{"compound": "RbTlI2", "space_group": "R3m", "method": "GGA-PBEsol", "average electron effective mass [m₀]": 0.35}
{"compound": "Sr2ZnO3", "space_group": "Immm, no. 71", "method": "GGA-PBEsol", "average electron effective mass [m₀]": 0.32}
{"compound": "Ga4B3P7", "space_group": "R3m, no. 160", "method": "DFT-LDA", "average electron effective mass [m₀]": 0.31}
{"compound": "Cs3Au2I", "space_group": "P4/mmm", "method": "GGA-PBEsol", "average electron effective mass [m₀]": 0.34}
{"compound": "GaAl2BAs4", "space_group": "R3m, no. 160", "method": "HSE12", "average electron effective mass [m₀]": 0.14}
{"compound": "Cu2TlAlOSe3", "space_group": "P1", "method": "HSE", "average electron effective mass [m₀]": 0.14}
{"compound": "TaCoSi", "space_group": "F-43m, no. 216", "method": "r²SCAN", "average electron effective mass [m₀]": 1.51}
{"compound": "Cs5NaH4F2", "space_group": "Cmmm, no. 65", "method": "GGA-PBEsol", "average electron effective mass [m₀]": 0.97}
{"compound": "Sr2Li2SSeF2", "space_group": "P4mm, no. 99", "method": "AM05", "average electron effective mass [m₀]": 0.51}
{"compound": "Sn6SSeTe4", "space_group": "P3m1, no. 156", "method": "HLE17", "average electron effective mass [m₀]": 0.20}
{"compound": "Ca2Mg2AsS2Cl", "space_group": "Imm2", "method": "r²SCAN", "average electron effective mass [m₀]": 0.48}
{"compound": "BaK2HfSe3S", "space_group": "P1, no. 1", "method": "GGA-PBEsol", "average electron effective mass [m₀]": 0.88}
{"compound": "MgGaAlSe2Te2", "space_group": "P1, no. 1", "method": "AK13", "average electron effective mass [m₀]": 0.67}
{"compound": "ZrGe2S5Te", "space_group": "Cm, no. 8", "method": "r2SCAN+SOC", "average electron effective mass [m₀]": 0.49}
{"compound": "Mg2V2O7 (magnesium pyrovanadate)", "space_group": "C2/m, no. 12", "method": "r²SCAN", "remark": "doubtful", "average electron effective mass [m₀]": 2.30}
{"compound": "Sr4PbS5", "space_group": "I4/mmm", "method": "r²SCAN", "average electron effective mass [m₀]": 0.24}
{"compound": "LiTl2AlCl6", "space_group": "Fm-3m, no. 225", "method": "r²SCAN", "average electron effective mass [m₀]": 0.42}
{"compound": "TiSiC2", "space_group": "P-4m2, no. 115", "method": "HLE17", "average electron effective mass [m₀]": 0.60}
{"compound": "KNa2Au3Sb2", "space_group": "R-3m, no. 166", "method": "N12-SX", "remark": "doubtful: the gap is so narrow that the bands may be inverted", "average electron effective mass [m₀]": 0.13}
{"compound": "ordered GaSe0.75S0.25", "space_group": "P6_3mc, no. 186", "method": "TASK", "average electron effective mass [m₀]": 0.47}
{"compound": "Ag3AuSe2", "space_group": "R-3c, no. 167", "method": "r²SCAN", "average electron effective mass [m₀]": 0.22}
{"compound": "Pb3WO6", "space_group": "C2/m, no. 12", "method": "OFR2", "average electron effective mass [m₀]": 0.58}
{"compound": "Na2ScSbSe4", "space_group": "P2/m, no. 10", "method": "revTPSS", "remark": "doubtful", "average electron effective mass [m₀]": 0.33}
{"compound": "Bi2STeSe", "space_group": "P2/m, no. 10", "method": "r2SCAN+rVV10", "average electron effective mass [m₀]": 0.13}
{"compound": "AgP3O6", "space_group": "P2/m, no. 10", "method": "GGA-PBEsol", "average electron effective mass [m₀]": 1.67}
{"compound": "Pb2ZnS3", "space_group": "Cmcm, no. 63", "method": "GGA-PBEsol", "average electron effective mass [m₀]": 0.57}
{"compound": "MgAlInSe4", "space_group": "Imma, no. 74", "method": "HSE", "average electron effective mass [m₀]": 0.32}
{"compound": "KNaTeBr2Cl4", "space_group": "C2, no. 5", "method": "rMS-RPBEl", "remark": "doubtful", "average electron effective mass [m₀]": 1.95}
{"compound": "Al6Si5", "space_group": "R-3c", "method": "HSE", "average electron effective mass [m₀]": 0.27}
{"compound": "KAuSeS", "space_group": "Pmc2_1, no. 26", "method": "TASK", "average electron effective mass [m₀]": 0.76}
{"compound": "Mg2Ga2S2Se3", "space_group": "P-3m1", "method": "MGGAC", "average electron effective mass [m₀]": 0.23}
{"compound": "LaAlS2", "space_group": "Pmn2_1, no. 31", "method": "GGA-PBEsol", "remark": "doubtful", "average electron effective mass [m₀]": 0.95}